Calculated properties

At the r2SCAN+U level, CaV2O4 (Fddd) shows an elastic constant (C11) of 116 GPa, an elastic constant (C12) of 145 GPa, an elastic constant (C13) of 134 GPa, an elastic constant (C22) of 202 GPa, an elastic constant (C23) of 152 GPa and an elastic constant (C33) of 236 GPa.
According to r²SCAN, Ta6Ru5Rh (C2/m) has an elastic constant (C46) of 13.2 GPa.
According to r2SCAN+U, Y2MgCoO6 (P21/c) has an elastic constant (C44) of 124 GPa, an elastic constant (C55) of 85.5 GPa, an elastic constant (C66) of 45.4 GPa, an elastic constant (C15) of 9.0 GPa, an elastic constant (C25) of -5.9 GPa and an elastic constant (C35) of -14.2 GPa.
At the r2SCAN+rVV10 level, Sr3In2As4 (Pnnm) shows an elastic constant (C11) of 51.2 GPa, an elastic constant (C12) of 27.7 GPa, an elastic constant (C13) of 30.0 GPa, an elastic constant (C22) of 91.5 GPa, an elastic constant (C23) of 34.4 GPa and an elastic constant (C33) of 100 GPa.
At the r²SCAN level, Ti6GaAl (P-6m2) shows an elastic constant (C11) of 193 GPa, an elastic constant (C12) of 95.4 GPa, an elastic constant (C13) of 61.6 GPa, an elastic constant (C33) of 228 GPa and an elastic constant (C44) of 66.7 GPa.
According to r²SCAN, Ba2PdSn2 (C2/m) has an elastic constant (C44) of 14.7 GPa, an elastic constant (C55) of 8.0 GPa, an elastic constant (C66) of 13.0 GPa, an elastic constant (C15) of 0.9 GPa, an elastic constant (C25) of 1.1 GPa and an elastic constant (C35) of -4.6 GPa.
At the r2SCAN+U level, Tl2Mn(H2P2O7)2·2H2O (P-1) shows an elastic constant (C44) of 8.9 GPa, an elastic constant (C55) of 6.1 GPa, an elastic constant (C66) of 7.6 GPa, an elastic constant (C14) of 0.2 GPa, an elastic constant (C15) of 1.7 GPa and an elastic constant (C16) of 7.7 GPa.
At the r²SCAN level, Y2Cu(SO4)2(TeO3)2 (P-1) shows an elastic constant (C11) of 129 GPa, an elastic constant (C12) of 25.8 GPa, an elastic constant (C13) of 41.5 GPa, an elastic constant (C22) of 107 GPa, an elastic constant (C23) of 41.0 GPa and an elastic constant (C33) of 88.5 GPa.
At the r2SCAN+U level, Fe10O11 (P-1) shows an elastic constant (C11) of 257 GPa, an elastic constant (C12) of 123 GPa, an elastic constant (C13) of 124 GPa, an elastic constant (C22) of 279 GPa, an elastic constant (C23) of 120 GPa and an elastic constant (C33) of 244 GPa.
According to r²SCAN, Ca2MnNi4Ge3 (P-4m2) has an elastic constant (C11) of 156 GPa, an elastic constant (C12) of 60.8 GPa, an elastic constant (C13) of 89.5 GPa, an elastic constant (C33) of 147 GPa, an elastic constant (C44) of 50.8 GPa and an elastic constant (C66) of 34.3 GPa.
According to r²SCAN, V4Ru5Cu (P4/mmm) has an elastic constant (C11) of 395 GPa, an elastic constant (C12) of 205 GPa, an elastic constant (C13) of 173 GPa, an elastic constant (C33) of 387 GPa, an elastic constant (C44) of 106 GPa and an elastic constant (C66) of 133 GPa.
At the r2SCAN+rVV10 level, Tl2Te3 (dithallium tritelluride) (Cc) shows an elastic constant (C44) of 5.1 GPa, an elastic constant (C55) of 7.4 GPa, an elastic constant (C66) of 10.8 GPa, an elastic constant (C15) of 0.9 GPa, an elastic constant (C25) of -4.3 GPa and an elastic constant (C35) of -0.2 GPa.